At the r2SCAN level, V [Im-3m] (in tension along [111], other stresses relaxed) shows a dilatation at 7.5% applied strain in tension of 0.6 %, a dilatation at 10% applied strain in tension of 1.0 %, a dilatation at 12.5% applied strain in tension of 1.8 %, a dilatation at 15% applied strain in tension of 2.8 %, a dilatation at 17.5% applied strain in tension of 3.9 % and a dilatation at 20% applied strain in tension of 5.1 %.

At the r2SCAN level, an ordered alloy formed by replacing 1 out of every 16 W atoms with Ti in wolfram (W) [Im-3m] (neutral W15Ti cell of symmetry Pm-3m, in tension along [100], other stresses relaxed) shows a dilatation at 1% applied strain in tension of 0.5 %, a dilatation at 2.5% applied strain in tension of 1.2 %, a dilatation at 5% applied strain in tension of 2.3 %, a dilatation at 7.5% applied strain in tension of 3.3 %, a dilatation at 10% applied strain in tension of 4.1 % and a dilatation at 12.5% applied strain in tension of 4.9 %.

According to r2SCAN, NiSi2 [Fm-3m] (fluorite-type structure, in shear on (111) along [11-2], other stresses relaxed) has a relative volume change at 21% shear strain of 1.4 %, a relative volume change at 23.8% shear strain of 2.1 %, a relative volume change at 24.5% shear strain of 2.3 %, a relative volume change at 25.4% shear strain of 2.6 %, a relative volume change at 26.2% shear strain of 3.1 % and a relative volume change at 28% shear strain of 4.0 %.

At the r2SCAN level, hexagonal titanium diboride (TiB2) [P6/mmm] (AlB2-type structure, in shear on (0001) along [2-1-10], other stresses relaxed) shows a relative volume change at 21% shear strain of 5.1 %, a relative volume change at 24.5% shear strain of 6.6 %, a relative volume change at 28% shear strain of 8.2 %, a relative volume change at 31.5% shear strain of 10.0 %, a relative volume change at 35% shear strain of 11.6 % and a relative volume change at 38.5% shear strain of 13.2 %.

At the r2SCAN level, NbAl3 [I4/mmm] (D022 structure, in shear on (001) along [110], other stresses relaxed) (remark: past the first instability in r2SCAN) shows a relative volume change at 21% shear strain of 3.5 %, a relative volume change at 24.5% shear strain of 4.7 % and a relative volume change at 28% shear strain of 5.9 %.

According to r2SCAN, cubic boron monoarsenide (BAs) [F-43m] (under a constant hydrostatic pressure of 4 GPa, in shear on (111) along [11-2], other stresses relaxed, stress and strain counted from the hydrostatic state) has a relative volume change at 42% shear strain of -2.2 %, a relative volume change at 45.5% shear strain of -2.6 %, a relative volume change at 49% shear strain of -2.8 %, a relative volume change at 52.5% shear strain of -3.1 % and a relative volume change at 56% shear strain of -3.4 %.

At the r2SCAN level, GaSb [F-43m] (under a constant hydrostatic pressure of 4 GPa, in shear on (111) along [11-2], other stresses relaxed, stress and strain counted from the hydrostatic state) shows a relative volume change at 21% shear strain of -1.1 %, a relative volume change at 24.5% shear strain of -1.6 %, a relative volume change at 26.3% shear strain of -2.0 %, a relative volume change at 28% shear strain of -2.3 %, a relative volume change at 29.8% shear strain of -2.6 % and a relative volume change at 31.5% shear strain of -3.0 %.

According to r2SCAN, an ordered alloy formed by replacing 1 out of every 16 Ge atoms with Pb in germanium (Ge) [Fd-3m] (neutral Ge15Pb cell of symmetry F-43m, in shear on (111) along [11-2], other stresses relaxed) has a relative volume change at 1.4% shear strain of 0.1 %, a relative volume change at 3.5% shear strain of 0.0 %, a relative volume change at 7% shear strain of 0.0 %, a relative volume change at 10.5% shear strain of 0.0 %, a relative volume change at 14% shear strain of -0.1 % and a relative volume change at 17.5% shear strain of -0.4 %.

According to r2SCAN, cubic cadmium(II) sulfide (CdS) [F-43m] (in shear on (111) along [11-2], other stresses relaxed) has a relative volume change at 1.4% shear strain of 0.0 %, a relative volume change at 3.5% shear strain of -0.1 %, a relative volume change at 7% shear strain of -0.2 %, a relative volume change at 10.5% shear strain of -0.5 %, a relative volume change at 14% shear strain of -0.9 % and a relative volume change at 17.5% shear strain of -1.4 %.

According to PBEsol, CoFe [Pm-3m] (in shear on (110) along [001], other stresses relaxed) has a relative volume change at 1.4% shear strain of 0.0 %, a relative volume change at 3.5% shear strain of 0.1 %, a relative volume change at 7% shear strain of 0.4 %, a relative volume change at 10.5% shear strain of 0.8 %, a relative volume change at 14% shear strain of 1.4 % and a relative volume change at 17.5% shear strain of 2.1 %.

At the r2SCAN level, cubic iron monoaluminide (FeAl) [Pm-3m] (in shear on (110) along [001], other stresses relaxed) (remark: a lower, probably false magnetic state was set aside; run without spin, though a magnetic state lies lower at the highest stress) shows a relative volume change at 1.4% shear strain of 0.0 %, a relative volume change at 3.5% shear strain of 0.1 %, a relative volume change at 7% shear strain of 0.3 %, a relative volume change at 10.5% shear strain of 0.8 % and a relative volume change at 14% shear strain of 1.4 %.

At the r2SCAN level, an ordered alloy formed by replacing 1 out of every 16 Cu atoms with Ni in copper (Cu) [Fm-3m] (neutral Cu15Ni cell of symmetry Im-3m, in tension along [110], other stresses relaxed) shows a dilatation at 1% applied strain in tension of 0.3 %, a dilatation at 2.5% applied strain in tension of 0.7 %, a dilatation at 5% applied strain in tension of 1.3 %, a dilatation at 6.2% applied strain in tension of 1.5 %, a dilatation at 7.5% applied strain in tension of 1.6 % and a dilatation at 8.8% applied strain in tension of 1.6 %.

At the r2SCAN level, tetragonal magnesium difluoride (MgF2) [P42/mnm] (rutile-type structure, in tension along [001], other stresses relaxed) shows a dilatation at 1% applied strain in tension of 0.4 %, a dilatation at 2.5% applied strain in tension of 1.1 %, a dilatation at 5% applied strain in tension of 2.2 %, a dilatation at 7.5% applied strain in tension of 3.3 %, a dilatation at 10% applied strain in tension of 4.5 % and a dilatation at 12.5% applied strain in tension of 5.7 %.